First-principles data

Within ωB97X-D3(BJ), the entrance-channel complex of the gas-phase In(CH3)2(OH) + H2O → In(CH3)(OH)2 + CH4 protolysis (in the singlet electronic state) is found to have an indium–carbon distance for the bond that the reaction cleaves of 2.13 Å, a Mayer bond order (MBO) of the In–C bond cleaved during the reaction of 1.06, a hydrogen–oxygen distance for the bond that the reaction cleaves of 0.97 Å, a Mayer bond order (MBO) of the H–O bond cleaved during the reaction of 0.97, a d(In–O) for the bond formed by the reaction of 2.40 Å and a Mayer bond order (MBO) of the In–O bond created during the reaction of 0.31.
Within ωB97X-D3(BJ), the exchange reaction In(C2H5)(CH3)2(g) + Zn(C2H5)2(g) → In(C2H5)2(CH3)(g) + Zn(C2H5)(CH3)(g) is found to have an In–C interatomic distance for the bond that reacts in the first reactant of 2.15 Å, a Mayer bond index for the In-C bond that reacts in the first reactant of 1.03, a q_Hirshfeld(In) in the first reactant of 0.59 e, a reacting Zn-C bond distance in reactant 2 of 1.96 Å, a MBO(Zn–C) for the reacting bond in the second reactant of 0.97 and a Hirshfeld charge on Zn in the second reactant of 0.48 e.